With ωB97X-D3(BJ), we obtain for gaseous RhCp(CO)⁺ (doublet, cation of: carbonyl(cyclopentadienyl)rhodium) a Hirshfeld partial charge on rhodium of 0.48 e, a Hirshfeld charge of the cyclopentadienyl ligand of 0.39 e, a charge on the carbonyl ligand from Hirshfeld population analysis of 0.13 e, a Hirshfeld atomic spin population of rhodium of 0.66, a cyclopentadienyl ligand spin population from Hirshfeld analysis of 0.29 and a Hirshfeld spin population on the carbonyl ligand of 0.06.
Calculations on gaseous Rh(PF3) (name: (trifluorophosphine)rhodium) with ωB97X-D3(BJ) yield a Hirshfeld partial charge on rhodium of 0.10 e, a Hirshfeld charge q(PF₃) of -0.10 e, a Hirshfeld atomic spin population of rhodium of 1.02 and a Hirshfeld spin population on the trifluorophosphine ligand of -0.02.